Calculated properties

Within SevenNet-l3i5 (machine-learned potential), In2P3Tl [P3m1, no. 156] (uniaxial [1-100] strain of +4.5%) is found to have a cell volume per atom of 27.6 Å³/atom.

Within MACE-MPA-0 (machine-learned potential), TiPb2C3 [P3m1] (remark: without LO-TO splitting) is found to have a highest Γ-point phonon frequency of 1067 cm-1.

VNbC2 [P-6m2] (-2% biaxial strain in the (0001) plane) was studied in PET-OMat-S (machine-learned potential) (remark: without LO-TO splitting), where its highest Γ-point phonon frequency equals 674 cm-1.

CdClHO [P63mc, no. 186] (uniaxial [11-20] strain of +2.4%) was studied in PBE (remark: without LO-TO splitting), where its highest Γ-point phonon frequency equals 3644 cm-1.

Ag4CuPdSn2 [Pm, no. 6] was studied in r2SCAN, where its average DOS within approximately ±0.2 eV of the Fermi level equals 0.290 states/eV per atom.

Within PBEsol, GeSi2N4 [Pm] (-1% biaxial strain in the (100) plane) is found to have a cell volume per atom of 11.1 Å³/atom.

Within PET-OMat-S (machine-learned potential), HfN4Ti3 [Cmmm, no. 65] (under biaxial strain of +3% in the (100) plane) is found to have an energy relative to the unstrained structure of 27.30 meV per atom and a mean in-plane stress (negative in compression) of 14.07 GPa.

Within PBE+D3(BJ), CsLu2RbSe4 [P-1, no. 2] (P-1 ordering) (remark: doubtful) is found to have a me* of 0.47 m0.

Within PBE+D3(BJ), PtS4Zr [P2/m, no. 10] (uniaxial [010] strain of +1%) is found to have a unit-cell parameter a of 5.606 Å, a b lattice parameter of 3.645 Å, a cell parameter along the c axis of 5.811 Å, a calculated density of 5.806 g cm⁻³, an average nearest-neighbour interatomic distance of 2.451 Å and a distance from sulfur to the closest atom in its first coordination shell of 2.425 Å.

PrN (praseodymium mononitride) [Fm-3m, no. 225] was studied in r2SCAN (remark: without LO-TO splitting), where its highest Γ-point phonon frequency equals 212 cm-1.

Within LDA, B11 AgZr [P4/nmm, no. 129] is found to have an average DOS within approximately ±0.2 eV of the Fermi level of 0.546 states/eV per atom and an average electron speed at the Fermi level of 5.101 10⁵ m/s.

Within PBEsol, Fe3Ni5Pt4 [Amm2, no. 38] is found to have a magnetic moment per atom of 1.16 μB per atom.

melilite-type Ba2CdGe2O7 was studied in LAK, where its calculated minimum direct band gap equals 3.616 eV.

Within PBE, IrMgO6Sr2 [Fm-3m, no. 225] (under biaxial strain of -1.2% in the (001) plane) (remark: not the ground state) is found to have a cell volume per atom of 12.4 Å³/atom.

Al2LaO6Y [I-42m, no. 121] (uniaxial [100] strain of -0.8%) was studied in WC, where its calculated minimum direct band gap equals 3.548 eV.

PdSe2 (palladium diselenide) [Pa-3, no. 205] was studied in optB88-vdW, where its average DOS within approximately ±0.4 eV of the Fermi level equals 0.589 states/eV per atom.